orthorhombic ordered Zr1.5Ti0.5N (space group Amm2, #38), (0 1 0) facet, 3.8-Å-thick slab
functional: PET-OMat-S (machine-learned potential)
surface energy per unit area: 2.04 J/m2

monoclinic Sc2AlIn3N6 (space group C2/m, #12), (0 1 0) facet, 4.8-Å-thick slab
functional: DFT-PBE
remark: doubtful: it includes the strain energy of another functional's geometry
surface energy per unit area: 1.93 J/m2

MgZn3O4 (space group Amm2), (010) surface, 11.7 Å film
functional: MACE-MPA-0 (machine-learned potential)
surface energy per unit area: 2.27 J/m2

monoclinic B3AlP2As2 (space group Cm, #8), (0 1 0) facet, 3.4-Å-thick slab
functional: PET-OMat-S+D3(BJ) (machine-learned potential)
surface energy per unit area: 0.97 J/m2

tetragonal ordered Mg2Si0.5Ge0.5 (space group P4/mmm, #123), (1 0 1) facet, 10.9-Å-thick slab
functional: MACE-MPA-0+D3(BJ) (machine-learned potential)
surface energy per unit area: 0.92 J/m2

B2 MgRh, (1 1 0) facet, 8.8-Å-thick slab
functional: DFT (LDA)
remark: doubtful: it includes the strain energy of another functional's geometry
surface energy per unit area: 1.83 J/m2

rhombohedral Be3ZnS2Te2 (space group R3m, #160), (11-20) facet, 3.8-Å-thick slab
functional: DFT-r2SCAN
surface energy per unit area: 0.28 J/m2

monoclinic SnGe2SeTe2 (space group Cm, #8), (0 1 0) facet, 10.4-Å-thick slab
functional: MACE-MPA-0 (machine-learned potential)
surface energy per unit area: 0.25 J/m2

CdS (space group P63/mmc), (11-20) surface, 11.5 Å film
functional: DFT (LDA)
remark: doubtful: it includes the strain energy of another functional's geometry
surface energy per unit area: 0.66 J/m2

tetragonal WSi2 (space group I4/mmm), (001) surface, 11.7 Å film
functional: DFT-PBEsol
surface energy per unit area: 2.81 J/m2

orthorhombic GeSc2SeTe3 (space group Imm2, #44), (1 0 0) facet, 8.6-Å-thick slab
functional: DFT-PBEsol
surface energy per unit area: 0.31 J/m2

rhombohedral Ag (space group R-3m, #166), (10-11) facet, 12.3-Å-thick slab
functional: DFT-PBEsol
surface energy per unit area: 1.04 J/m2
observed: Ag (Fm-3m): mean surface energy 1.14 J/m²